First-principles data

| Formula | Case | Method | Remark | Hydrogen binding energy with respect to interstitial H 5.3 Å into amorphous In₃GaZn₂O₈ (positive = bound), Fermi level at the valence-band maximum of amorphous In₃GaZn₂O₈ [eV] | Binding energy relative to interstitial H 5.3 Å into amorphous In₃GaZn₂O₈, bound positive, midgap Fermi level of amorphous In₃GaZn₂O₈ [eV] | Binding energy versus interstitial H 5.3 Å into amorphous In₃GaZn₂O₈, positive if bound, n-type limit with E_F at the a-In₃GaZn₂O₈ CBM [eV] |
|---|---|---|---|---|---|---|
| oxygen vacancy with incorporated hydrogen near the interface between amorphous Al₂O₃ and the amorphous In₃GaZn₂O₈ beneath it | depth in a-In₃GaZn₂O₈ = 2.6 Å, relative to interface 1 | DFT (r2SCAN) | one site in one model; the defect moves or rebonds away from this site; a lower structure may be missing; the passivant doesn't stay bonded at the defect; includes a wider rearrangement of the stack; its depth differs with its charge; not checked against measurements | -0.12 | -0.12 | -0.12 |